Calculated properties

PBEsol + non-self-consistent spin-orbit coupling on rescaled r2SCAN geometries run on TaN (Fm-3m) (remark: not checked against measurements) finished: area-normalised bulk conductance in the ballistic limit ([111] direction, 300 K) = 1.61 ×10¹⁵ S/m²
RPBE on rescaled r2SCAN geometries run on Al3Hf (I4/mmm), D022 structure (remark: not checked against measurements) finished: area-normalised bulk conductance in the ballistic limit ([1-1-1] direction, 300 K) = 0.474 ×10¹⁵ S/m²
PBEsol + non-self-consistent spin-orbit coupling on rescaled r2SCAN geometries run on OsAl (Pm-3m, no. 221) (remark: not checked against measurements) finished: area-normalised bulk conductance in the ballistic limit ([110] direction, 300 K) = 1.25 ×10¹⁵ S/m²